Calculated properties

Task: estimate the GAM result for the (010) surface of Zr5CN4 (space group Immm) (9.1 Å film).
Answer: density of states within about 0.2 eV of the Fermi level 0.326 states/eV per atom

Q: What does DFT-PBEsol give for PdAsO4 (space group I41md)?
A: The elastic constant C33 is 468.1 GPa, the elastic constant C44 is 61.33 GPa, the Poisson's ratio (Hill average) is 0.375, the longitudinal speed of sound in a polycrystal is 6.132 km/s, the transverse speed of sound in a polycrystal is 2.744 km/s and the elastic Debye temperature is 420.6 K.